Formula & Symmetry & Case & Method & Remark & Result & observed \\
\hline
copper molybdate-III & - & cadmium substituting for copper, substitution level 1/4 & DFT (r2SCAN) & not the ground state & net magnetic moment of the simulation cell (spin only) 3 μ_B; max. atomic spin moment m$_s$ 0.689 μ_B & - \\
moncheite (platinum ditelluride) & - & nickel substituting for platinum, substitution level 1/9 & SevenNet-l3i5 (machine-learned potential) & - & substitution energy E$_{sub}$ 0.68 eV & - \\
L12 TaRh$_3$ & - & aluminum substituting for rhodium, with 8.33% aluminum & DFT-PBEsol & - & average DOS within approximately ±0.4 eV of the Fermi level 0.507 states/eV per atom & - \\
V$_3$GaC$_2$ & P6$_3$/mmc, hexagonal & tin substituting for gallium, substitution level 1/8 & OFR2 & doubtful: it includes the strain energy of another functional's geometry & substitution energy E$_{sub}$ 0.78 eV & - \\
TiTaNb2N4 & P4mm & (110) surface, 8.6 Å film & DFT-PBEsol & - & average DOS within approximately ±0.2 eV of the Fermi level 0.434 states/eV per atom & - \\
Ti$_8$ZnSb$_2$(001) surface & C2/m, monoclinic & 19.1 Å slab & hybrid DFT (HSE06) & - & calculated bandgap energy 0.00 eV & - \\
YB4 & P4/mbm & (101) surface, 6.9 Å film & DFT (r2SCAN) & - & vacuum work function 4.12 eV & YB4 (phase not stated): work function 3.45 eV (1890 K, effective work function, approximate, thermionic emission) \\
HgGaTeI & P3m1, trigonal & 2D sheet, 2 layers thick & PET-OMat-S+D3(BJ) (machine-learned potential) & - & energy of cleavage 0.28 J/m^2 & - \\